Q: What does DFT-PBEsol give for the (100) surface of beta-BaZn2P2 (film thickness 4.0 Å)?
A: The surface energy per unit area is 0.72 J m-2.

Task: estimate the DFT-HSE06 result for Mg2GeSiN4 (space group Pc).
Answer: theoretical widest band gap in the vicinity of the Fermi level 4.816 eV and theoretical highest occupied to lowest unoccupied eigenvalue gap 4.816 eV

Task: estimate the DFT (LDA) result for the point defect Cd(Li) in hcp Li (substitution level 1/48).
Answer: substitution energy E_sub -0.81 eV

Q: What does DFT (LDA) give for the point defect V(Si)⁰ (site 1 of 7) in CGe4Si7 (space group Cm, monoclinic) (36 atoms per supercell)?
A: The N(E) within ~0.4 eV of E_F is 0.183 states/eV per atom.

Q: What does DFT-PBEsol give for Li2Ag2Cl3Br (space group R3m, rhombohedral)?
A: The conduction-band effective mass is 0.34 m_e.

Q: What does DFT-PBEsol give for an isolated sheet of Bi2Te3?
A: The valence band maximum below the vacuum level is 5.48 eV.

Q: What does LDA+U give for SrPbHfTiO6 (space group I-4)?
A: The V/N is 12.5 Å^3/atom.

Task: estimate the DFT-PBEsol result for the point defect V(Ca)⁰ in Li2Ca (space group Fd-3m, cubic) (24 atoms per supercell).
Answer: mean radial shift ⟨Δr⟩ of the defect's first neighbours (negative if inward) 0.006 Å and displacement d_max of the most displaced host atom 0.219 Å

Task: estimate the optB86b-vdW result for TaNbC2 (space group P4/mmm).
Answer: N(E) within ~0.2 eV of E_F 0.337 states/eV per atom and average band velocity magnitude at E_F 8.625 10⁵ m/s

Q: What does DFT (LDA) give for the point defect Ta(Ti) in TiAu4 (space group I4/m, tetragonal) (doped with 25% tantalum)?
A: The a-axis lattice constant is 6.387 Å, the unit-cell parameter c is 3.992 Å, the average of the 12 shortest interatomic distances from the doping site is 2.836 Å and the change in cell volume per atom is 0.668 %.

Task: estimate the WC result for A15 Nb3Pb.
Answer: N(E) within ~0.4 eV of E_F 1.212 states/eV per atom

Task: estimate the PBE+D3(BJ) result for the (110) surface of zinc-blende AlAs (space group F-43m) (6.0 Å film) (remark: doubtful: it includes the strain energy of another functional's geometry).
Answer: surface energy per unit area 1.02 J m-2

Task: estimate the DFT-PBEsol result for the (11-20) surface of KO3Cl phase II (space group R3m, rhombohedral) (film thickness 5.7 Å).
Answer: surface energy per unit area 0.12 J m-2

Task: estimate the DFT-PBE result for the (10-10) surface of RuAl2 (space group P-3m1, trigonal) (film thickness 19.8 Å).
Answer: N(E) within ~0.2 eV of E_F 0.603 states/eV per atom

Task: estimate the DFT-PBE result for the (11-20) surface of w-BN (space group P63mc) (7.6 Å film) (remark: doubtful: it includes the strain energy of another functional's geometry).
Answer: surface energy per unit area 2.21 J m-2

Task: estimate the vdW-DF2 result for LaNiBN (space group P4/nmm, tetragonal).
Answer: N(E) within ~0.2 eV of E_F 0.441 states/eV per atom